First-principles data

Sc3Hf11C13 (space group P2/m, no. 10)
functional: DFT-r2SCAN
magnetization M: 0.00 μ_B/atom

Y3CuSiS7 (space group P6_3, no. 173)
functional: DFT-HSE06
magnetization M: 0.00 μ_B/atom

VZn2Ga (space group P4/mmm, no. 123)
functional: DFT-r2SCAN
magnetization M: 0.00 μ_B/atom

ScHfN2 (space group P4/mmm, no. 123)
functional: DFT-r2SCAN
magnetization M: 0.00 μ_B/atom

Ca7BeMn8Te8O48 (space group P3)
functional: r²SCAN+U
remark: the magnetic order is undecided
magnetization M: 0.00 μ_B/atom

orthorhombic beryllium silicon nitride
functional: DFT-r2SCAN
magnetization M: 0.00 μ_B/atom

Li5Mg2N3 (space group R3m)
functional: DFT-r2SCAN
magnetization M: 0.00 μ_B/atom

CaNi3O6 (space group P6_3/m, no. 176)
functional: r²SCAN+U+rVV10
magnetization M: 0.00 μ_B/atom

V4Ni12Cu3Zn (space group P4mm, no. 99)
functional: DFT-r2SCAN
magnetization M: 0.00 μ_B/atom

Sc7As3Se (space group P3m1, no. 156)
functional: DFT-r2SCAN
remark: the magnetic order is undecided
magnetization M: 0.10 μ_B/atom

ZnC2O4·2H2O (space group C2/c)
functional: DFT-r2SCAN
magnetization M: 0.00 μ_B/atom

Cu2ReO5 (space group C2/m)
functional: DFT-HSE06
remark: the magnetic order is undecided
magnetization M: 0.12 μ_B/atom

KNaSr3Ir8Si8 (space group Cmmm, no. 65)
functional: r²SCAN+rVV10
magnetization M: 0.00 μ_B/atom

CsScZr3N5 (space group R3m)
functional: r²SCAN+rVV10
magnetization M: 0.00 μ_B/atom

B15PN16 (space group C2)
functional: HSE06+D3
magnetization M: 0.00 μ_B/atom

aluminum telluride (space group I-42d, no. 122)
functional: DFT-r2SCAN
magnetization M: 0.00 μ_B/atom

Zr2N2Po (space group P-3m1)
functional: r²SCAN+rVV10
magnetization M: 0.00 μ_B/atom

Ba2Sc3Sn2O2 (space group I4/mmm, no. 139)
functional: DFT-r2SCAN
remark: the magnetic order is undecided
magnetization M: 0.12 μ_B/atom

MgSnO2(OH)2 (space group C2/m)
functional: DFT-r2SCAN
magnetization M: 0.00 μ_B/atom

Ba2Sc2O5 (space group Pc)
functional: DFT-r2SCAN
magnetization M: 0.00 μ_B/atom

o-phosphorus pentoxide
functional: DFT-r2SCAN
magnetization M: 0.00 μ_B/atom

Hf4AsN4Te (space group Pmmm, no. 47)
functional: DFT-r2SCAN
magnetization M: 0.00 μ_B/atom

Mg3In28CrN32 (space group P3m1, no. 156)
functional: DFT-r2SCAN
magnetization M: 0.00 μ_B/atom

BiCdO2I (space group Cmcm)
functional: DFT-r2SCAN
magnetization M: 0.00 μ_B/atom